crystal  space group  system  method  principal component of A(¹⁷O) with the smallest absolute value [MHz]  principal component of A(¹⁷O) with the second-largest magnitude [MHz]  largest-magnitude principal value of the ¹⁷O hyperfine tensor [MHz]  core spin-polarisation contribution to A_iso(¹⁷O) [MHz]
baddeleyite-type HfO2  -  La–vacancy defect pair (La_Hf–Va_O), charge 0, spin 1/2, on the O site with 3 Hf at a mean 2.08 Å, about C1 symmetry, nucleus: O with 4 Hf at 2.15 to 2.29 Å, 2.17 Å from the atom with the most spin  DFT-HSE06  -13.3  -13.7  -30.2  3.56
α-quartz SiO2  P3221  Y at the Si position (Y_Si), charge 0, spin 1/2, about C1 symmetry, nucleus: O with 1 Si at 1.67 Å and 1 Y at 2.59 Å, with the most spin  DFT-HSE06  88.7  89.7  -311  112
α-Al2O3  R-3c  interstitial N, charge 0, spin 1/2, about C1 symmetry, nucleus: O with 1 N at 1.31 Å and 1 Al at 1.72 Å, 1.31 Å from the atom with the most spin  DFT-HSE06  29.6  30.5  -175  55.9